First-principles data

Formula; Symmetry; System; Theory; Remark; Result; lab value
LuNi4Al; F-43m, No. 216; -; LDA (VWN); -; density of states within about 0.2 eV of the Fermi level 0.749 states/eV per atom; -
SiGeO4; Cm; -; r2SCAN+D3(BJ)-ATM; -; formation energy -2.37 eV/atom; -
Nb4Co4Ga2BiSb; I-4, No. 82; -; r2SCAN meta-GGA; doubtful; electron effective mass 0.52 m_e; -
Zr5Zn; P4/mmm; -; HSE06 hybrid DFT; -; bulk modulus 94 GPa; -
K2TeBr4; I4/mmm, No. 139; -; HSE06 hybrid DFT; -; electron effective mass 0.57 m_e; -
RuNiGe2; Fm-3m, No. 225; -; LDA (VWN); -; calculated band gap 0.00 eV; -
Ti2Cr2CN; Imma; -; DFT (PBEsol); -; calculated band gap 0.00 eV; -
AgSnBi; F-43m, No. 216; -; DFT-LDA; -; "density of states within about 0.2 eV of the Fermi level 0.345 states/eV per atom; mean Fermi velocity 6.279 10⁵ m/s; shear modulus (Hill average) 7.55 GPa; Young's modulus (Hill average) 21.88 GPa; elastic constant C11 95.60 GPa; elastic constant C12 59.20 GPa"; -
4H-tin(IV) sulfide; -; -; rev-vdW-DF2; -; volume 23.1 Å³/atom; -
Ag4Au2In; Cm, No. 8; -; r2SCAN meta-GGA; -; "density of states within about 0.4 eV of the Fermi level 0.264 states/eV per atom; highest zone-centre vibration of the computed cell 142.9 cm⁻¹; energy of mixing from Ag6In and Au6In in the C2/m structure -53.76 meV/atom"; -
Ba3Li2Zn; P4/mmm, No. 123; -; HSE06 hybrid DFT; -; formation energy -0.04 eV/atom; -
Cu2ZnSnS2Se2; C2; -; DFT-LDA; doubtful: it includes the strain energy of another functional's geometry; formation energy -0.45 eV/atom; -
Al4NP2As; P-4m2, No. 115; -; r2SCAN+rVV10; doubtful: it includes the strain energy of another functional's geometry; formation energy -0.73 eV/atom; -
Pd2CoAu; P4/mmm, No. 123; -; HSE06 hybrid DFT; -; "transverse speed of sound in a polycrystal 1.288 km/s; elastic Debye temperature 176.4 K"; -
HfGe3O8; Pm, No. 6; -; r2SCAN meta-GGA; -; volume 13.2 Å³/atom; -
NbIrZn; P-6m2; -; r2SCAN meta-GGA; without LO-TO splitting; highest zone-center phonon 255 cm-1; -
Co2SbAsSe2; P21; on the lattice of Co2SbAsS2; HSE06 hybrid DFT; -; calculated band gap 1.26 eV; -
HgZn7Te8; P3m1, No. 156; -; RS-DDH; -; calculated band gap 1.31 eV; -
indium sesquioxide (In2O3); C2/m, No. 12; on the lattice of Sc2O3; r2SCAN meta-GGA; -; "lowest optical phonon at the zone centre (negative if imaginary) 85.16 cm⁻¹; mean electronic relative permittivity 4.428; long-wavelength refractive index (mean over directions) 2.104"; unstrained In2O3 (Ia-3): electronic permittivity 4.5, refractive index 2.043 (single crystal, at 800 nm)
Sn2Pb9Si; P3m1, No. 156; -; TASK; -; density of states within about 0.4 eV of the Fermi level 0.201 states/eV per atom; -
Rb2LiYF6; Fm-3m; -; HSE06+BSE; -; "binding energy of the lowest direct exciton 1.918 eV; energy of the lowest bright exciton 7.678 eV; refractive index at 589 nm with excitons 1.545"; -
CsRbCdZnF6; F-43m, No. 216; -; MS2; -; formation energy -2.40 eV/atom; -
CsPbI3; Cmcm; -; HSE06 hybrid DFT; -; calculated band gap 3.11 eV; -
CuZrP2; P4/nmm, No. 129; -; MACE-MPA-0 (machine-learned potential); -; lowest optical phonon at the zone centre (negative if imaginary) 89.47 cm⁻¹; -